Calculated properties

At the r2SCAN+U level, Ra4Mn3CmO12 (space group R-3m, no. 166) shows a total magnetization of 9 μB per formula unit, a saturation magnetization of 0.36 T and a spin polarization at the Fermi level of 100 %.
According to hybrid DFT (HSE06), TaHoCa2O6 (space group P2_1/c, no. 14) (remark: 4f levels left out) has a computed direct band gap of 5.73 eV, a computed band gap in the presence of spin-orbit coupling of 5.62 eV and a computed spin-orbit-corrected direct band-gap energy of 5.62 eV.
At the r2SCAN+U level, Cs4Rb2ZnCoO5 (space group Cm) shows an energy above the convex hull of 0.0 meV atom⁻¹ and a crystal density of 4.80 g cm⁻³.
According to DFT (r2SCAN), YFe (space group Cmcm) has an electric field gradient V_zz at Y of -2.48 ×10²¹ V/m², a η of the EFG at Y of 0.35, an electric field gradient V_zz at Fe of 7.19 ×10²¹ V/m² and a η of the EFG at Fe of 0.03.
According to DFT (r2SCAN), InZn5 (space group C2/m, no. 12) has a DOS(E_F) of 0.26 per eV per atom.
According to r2SCAN+rVV10, ZrTe2 (space group C2/m) (remark: metallic, and in good metals electrons carry most of the heat) has a bulk-to-shear modulus ratio of 1.89, a P-wave velocity V_P of 3.91 km/s, a v_t of 2.18 km/s, an average acoustic velocity of 2.43 km/s, a θ_Debye of 242 K and a minimum lattice contribution to the thermal conductivity of 0.52 W m⁻¹ K⁻¹.
According to DFT (r2SCAN), SnIr4Sr2Ge3 (space group P-4m2, no. 115) has a free-carrier plasma energy without interband screening of 3.63 eV, a minimum principal-axis bare plasma energy ħω_p,min of 1.90 eV, a lowest plasmon frequency of 14.80 eV, a Q_LSP (−ε′/ε″) at 633 nm of 0.28, a solar absorptance at zero transmittance of 42 % and a luminous transmittance of a 10 nm thick film of 30 %.
At the DFT (r2SCAN) level, LaZn11 (space group I41/amd) shows an atomic volume of 16 Å^3/atom.
At the r2SCAN+rVV10 level, MgTl2Cs3Br9 (space group P-3m1, no. 164) shows a L* (CIELAB colour) of 40, an a* value of 5, a CIELAB b* (+ yellow, − blue) of 4 and a C* value in CIELAB color space of 6.
According to DFT (r2SCAN), Mn4V3Ta (space group Pmmm, no. 47) has a L* (CIELAB colour) of 75, an a* value of 1, a CIELAB b* (+ yellow, − blue) of -1 and a C* value in CIELAB color space of 2.
According to r2SCAN+U, CrAlMgO4 spinel (space group Imma, no. 74) has a T_N of 17 K, a magnetic transition temperature (MFA) of 69 K and a Weiss temperature θ_W of -78 K.
According to r2SCAN shifted to the HSE06 gap, MoNa4O2N2 (space group P-1, no. 2) has a long-wavelength refractive index of 1.91, a high-frequency dielectric constant of 3.64, a refractive index at 589 nm of 1.97, a birefringence Δn at long wavelengths of 0.253, a 589 nm birefringence of 0.299 and an Abbe number of 19.